DFT results

r2SCAN meta-GGA predicts that the (100) facet of sulvanite-type copper vanadium telluride in P$\bar{4}$3m (remark: may be polar) has a surface energy of 0.5 J/m2.
Experimentally, MgTiO3 (R-3) has a band gap of 3.7 eV (298 K). r2SCANh gives ilmenite magnesium titanate a computed band gap of 5.0 eV.
r2SCAN meta-GGA gives LiTiTa2N4 in Pnnm (no spin) a computed band gap of 0.0 eV.
r2SCAN meta-GGA predicts that Cs$_{2}$BaZn$_{4}$Ga$_{4}$Sb$_{8}$O$_{32}$ in P$\bar{4}$ (remark: with most of the surface rearranged) has an elongation of the equilibrium shape of 2.25, a share of the equilibrium shape on its main form of face of 46 %, a mean surface energy of the equilibrium shape of 0.89 J/m² and a formation energy of a 5 nm particle of -1.689 eV per atom.